{"formula": "Mn3Fe2W(PO4)6", "sg": "P1, #1", "xc": "r2SCAN+U", "11 component of the elastic stiffness tensor in Voigt notation [GPa]": 144, "12 component of the elastic stiffness tensor in Voigt notation [GPa]": 75.8, "13 component of the elastic stiffness tensor in Voigt notation [GPa]": 78.1, "22 component of the elastic stiffness tensor in Voigt notation [GPa]": 150, "23 component of the elastic stiffness tensor in Voigt notation [GPa]": 70.8, "33 component of the elastic stiffness tensor in Voigt notation [GPa]": 184}
{"formula": "Mg3RhIr2Sn3", "sg": "P-62m, #189", "xc": "r²SCAN", "11 component of the elastic stiffness tensor in Voigt notation [GPa]": 216, "12 component of the elastic stiffness tensor in Voigt notation [GPa]": 113, "13 component of the elastic stiffness tensor in Voigt notation [GPa]": 93.7, "33 component of the elastic stiffness tensor in Voigt notation [GPa]": 113, "44 component of the elastic stiffness tensor in Voigt notation [GPa]": 59.3}
{"formula": "TbIrGe2", "sg": "Immm", "xc": "r²SCAN", "44 component of the elastic stiffness tensor in Voigt notation [GPa]": 72.0, "55 component of the elastic stiffness tensor in Voigt notation [GPa]": 40.5, "66 component of the elastic stiffness tensor in Voigt notation [GPa]": 63.7}
{"formula": "ZrV2B2", "sg": "I4/mmm, #139", "xc": "r²SCAN", "11 component of the elastic stiffness tensor in Voigt notation [GPa]": 321, "12 component of the elastic stiffness tensor in Voigt notation [GPa]": 220, "13 component of the elastic stiffness tensor in Voigt notation [GPa]": 93.7, "33 component of the elastic stiffness tensor in Voigt notation [GPa]": 501, "44 component of the elastic stiffness tensor in Voigt notation [GPa]": 171, "66 component of the elastic stiffness tensor in Voigt notation [GPa]": 173}
{"formula": "Ca2Zn3Ga4Al", "sg": "P-4m2", "xc": "r²SCAN", "11 component of the elastic stiffness tensor in Voigt notation [GPa]": 123, "12 component of the elastic stiffness tensor in Voigt notation [GPa]": 22.9, "13 component of the elastic stiffness tensor in Voigt notation [GPa]": 47.6, "33 component of the elastic stiffness tensor in Voigt notation [GPa]": 129, "44 component of the elastic stiffness tensor in Voigt notation [GPa]": 46.4, "66 component of the elastic stiffness tensor in Voigt notation [GPa]": 39.5}
{"formula": "wurtz-stannite Cu2CdSnS4", "xc": "r²SCAN", "44 component of the elastic stiffness tensor in Voigt notation [GPa]": 22.1, "55 component of the elastic stiffness tensor in Voigt notation [GPa]": 20.6, "66 component of the elastic stiffness tensor in Voigt notation [GPa]": 22.6}
{"formula": "RhSbS", "sg": "Pca2_1, #29", "xc": "r²SCAN", "44 component of the elastic stiffness tensor in Voigt notation [GPa]": 68.3, "55 component of the elastic stiffness tensor in Voigt notation [GPa]": 65.8, "66 component of the elastic stiffness tensor in Voigt notation [GPa]": 69.9}
{"formula": "BaCu4P2", "sg": "R-3m, #166", "xc": "r²SCAN", "11 component of the elastic stiffness tensor in Voigt notation [GPa]": 162, "12 component of the elastic stiffness tensor in Voigt notation [GPa]": 74.0, "13 component of the elastic stiffness tensor in Voigt notation [GPa]": 54.9, "33 component of the elastic stiffness tensor in Voigt notation [GPa]": 155, "44 component of the elastic stiffness tensor in Voigt notation [GPa]": 29.6, "14 component of the elastic stiffness tensor in Voigt notation [GPa]": 30.2}
{"formula": "Lu2Mo2C3", "sg": "C2/m, #12", "xc": "r²SCAN", "11 component of the elastic stiffness tensor in Voigt notation [GPa]": 349, "12 component of the elastic stiffness tensor in Voigt notation [GPa]": 107, "13 component of the elastic stiffness tensor in Voigt notation [GPa]": 112, "22 component of the elastic stiffness tensor in Voigt notation [GPa]": 320, "23 component of the elastic stiffness tensor in Voigt notation [GPa]": 88.7, "33 component of the elastic stiffness tensor in Voigt notation [GPa]": 290}
{"formula": "Cr2WF8", "sg": "P-1, #2", "xc": "r2SCAN+U", "44 component of the elastic stiffness tensor in Voigt notation [GPa]": 37.2, "55 component of the elastic stiffness tensor in Voigt notation [GPa]": 27.6, "66 component of the elastic stiffness tensor in Voigt notation [GPa]": 12.7, "14 component of the elastic stiffness tensor in Voigt notation [GPa]": 0.2, "15 component of the elastic stiffness tensor in Voigt notation [GPa]": 0.6, "16 component of the elastic stiffness tensor in Voigt notation [GPa]": -2.6}
{"formula": "MnFe3", "sg": "I4/mmm, #139", "xc": "r²SCAN", "11 component of the elastic stiffness tensor in Voigt notation [GPa]": 289, "12 component of the elastic stiffness tensor in Voigt notation [GPa]": 37.5, "13 component of the elastic stiffness tensor in Voigt notation [GPa]": 120, "33 component of the elastic stiffness tensor in Voigt notation [GPa]": 174, "44 component of the elastic stiffness tensor in Voigt notation [GPa]": 126, "66 component of the elastic stiffness tensor in Voigt notation [GPa]": 24.0}
{"formula": "VPd5Zn", "sg": "P4/mmm", "xc": "r²SCAN", "11 component of the elastic stiffness tensor in Voigt notation [GPa]": 226, "12 component of the elastic stiffness tensor in Voigt notation [GPa]": 113, "13 component of the elastic stiffness tensor in Voigt notation [GPa]": 131, "33 component of the elastic stiffness tensor in Voigt notation [GPa]": 171, "44 component of the elastic stiffness tensor in Voigt notation [GPa]": 88.0, "66 component of the elastic stiffness tensor in Voigt notation [GPa]": 90.0}